Formula  Case  Method  Remark  Core-level Hf 4f7/2 binding-energy shift (relative to the substrate's own line) [eV]
F/a-HfO2 at 6.7 F atoms nm⁻²  surface Hf atom (bonded to 5 O and F, and to Ru of the adsorbate; 3.3 Å below the adsorbate-free surface's top heavy atom) beside intact adsorbed RuCp2, 0.84 nm⁻² coverage  PBEsol ΔSCF on r2SCAN+rVV10 geometries  its lab check passed, but had no case like this; one small patch, and a learned potential made the glass; the surface is metastable, as it has a lower form; less sure for a transition metal in a compound  0.64